DFT results

Crystal  Space group  Case  Method  Remark  Result
rhombohedral Mo2O3 (molybdenum oxide)  R-3c  -  SOGGA  -  density of states within about 0.2 eV of the Fermi level 0.155 states/eV per atom
V3Mo  Cmcm  (010) surface, 8.4 Å film  EV93  -  density of states within about 0.2 eV of the Fermi level 1.307 states/eV per atom
intermetallic Y5RuCu4  -  (110)-oriented film, approximately 7 Å thick, with Pd on the outermost Cu sites  LDA  -  density of states within about 0.2 eV of the Fermi level 0.696 states/eV per atom
RuCuO4 (ruthenium copper oxide)  -  (010)-oriented film, ~9 Å slab cut parallel to {100} of the tetragonal parent structure, with Se occupying the outermost O sites  r2SCAN  -  density of states within about 0.2 eV of the Fermi level 0.501 states/eV per atom
cubic intermetallic ZnInSn  F-43m  (110) surface plane, d_slab = 9.3 Å  HSE06  doubtful  density of states within about 0.2 eV of the Fermi level 0.407 states/eV per atom
rhombohedral intermetallic Ag5Cu3  R3m  (11-20) surface plane, d_slab = 7.0 Å  r²SCAN+SOC  -  density of states within about 0.2 eV of the Fermi level 0.256 states/eV per atom
trigonal intermetallic BaSrAg2Zn2  P-3m1  (11-20) surface plane, d_slab = 9.2 Å  HSE06  doubtful  density of states within about 0.2 eV of the Fermi level 0.425 states/eV per atom
orthorhombic intermetallic MnFe2Ni3  Amm2  (110) surface plane, d_slab = 3.7 Å  HSE06  -  density of states within about 0.2 eV of the Fermi level 0.179 states/eV per atom; spin polarisation near the Fermi level 5.15 %; largest spin moment on one atom 4.198 μB